Q: What does PBEsol give for a (100)-oriented Zn<sub>5</sub>Se<sub>3</sub>Te<sub>2</sub> surface [Imm2, No. 44] (thickness t = 6.2 Å)?
A: The mean distance to the nearest neighbour is 2.439 Å, the distance between the film's outermost nuclei is 4.682 Å and the shortest distance between two atoms is 2.385 Å.

Q: What does PBE give for a (111)-oriented Fe<sub>3</sub>Ge surface [Pm-3m, No. 221] (thickness t = 6.3 Å)?
A: The mean distance to the nearest neighbour is 2.525 Å, the distance between the film's outermost nuclei is 4.613 Å and the shortest distance between two atoms is 2.510 Å.